Computed values

tetragonal Hf2FeSi (I-4m2) was studied in MACE-MPA-0 (machine-learned potential), where its mean atomic volume equals 16.7 Å3/atom.
monoclinic Hf2S3 (C2/m) was studied in SevenNet-0 (machine-learned potential), where its mean atomic volume equals 19.8 Å3/atom.
Within PBEsol+DMFT, NbAg4 (R-3m) is found to have a largest paramagnetic-state d-shell local moment at long times of 0.141 μB, a largest unscreened (instantaneous) d-shell local moment of 1.781 μB and a quasiparticle mass enhancement of 1.089.
PNi2GaO6 (R3) was studied in HSE06, where its computed energy band gap equals 4.04 eV.